Q: What does PET-MAD, on structures that it relaxed and DFT didn't give for monoclinic ordered Ni3Cd0.5Zn0.5B2(001) (C2/m) (remark: on (001), next to Ni)?
A: The energy barrier for dissociating gaseous H2 on the surface from a machine learning force field (MLFF), with structures optimised by the same model is 0.37 eV and the H2 dissociation TS energy from a machine-learning potential on structures it optimized is 0.37 eV.

Q: What does PET-MAD, on structures that it relaxed and DFT didn't give for Heusler SnMnNi2(110) (Fm-3m) (remark: on (110), with the saddle 0.94 eV below the gas)?
A: The energy barrier for dissociating gaseous H2 on the surface from a machine learning force field (MLFF), with structures optimised by the same model is 0.00 eV.

Task: estimate the PET-MAD, on structures that it relaxed and DFT didn't result for CrB-type NiB(010) (remark: on (010), next to Ni).
Answer: energy barrier for dissociating gaseous H2 on the surface from a machine learning force field (MLFF), with structures optimised by the same model 0.52 eV, H2 dissociation barrier from the adsorbed state, with energies and relaxed structures from a machine-learned interatomic potential 0.62 eV and H2 dissociation TS energy from a machine-learning potential on structures it optimized 0.52 eV

Q: What does PET-MAD, on structures that it relaxed and DFT didn't give for monoclinic In3AgPdRh4Mn3(001) (P21) (remark: on (001))?
A: The energy barrier for dissociating gaseous H2 on the surface from a machine learning force field (MLFF), with structures optimised by the same model is 0.00 eV.